α-germanium nitride, +2.4% uniaxial strain along [11-20], other dimensions held by r2SCAN+D3(BJ) → theoretical E_gap 2.51 eV
rhombohedral Sb4Se2S (#166), at 1.5 GPa by HSE06+D3(BJ) → theoretical E_gap 0.00 eV
hexagonal Fr6Se2IBr (#187), +1% biaxial strain in the (0001) plane by DFT-PBEsol → theoretical E_gap 1.34 eV
orthorhombic In2Ga2P3Bi (#35) by M06-SX → theoretical E_gap 0.29 eV
rhombohedral Zn3CdSe3Te (#160) by DFT-HSE06 → theoretical E_gap 1.89 eV
EuIr3B2 (P6/mmm) by DFT-HSE06 → theoretical E_gap 0.00 eV
Hg4SnPb3S4 (P3m1) by DFT-HSE06 (remark: doubtful: it relaxed to a cell whose proportions differ from the given one's by over 8%) → theoretical E_gap 1.00 eV
CrVO4-type indium vanadate, -1.6% uniaxial strain along [100] by DFT (LDA) → theoretical E_gap 3.09 eV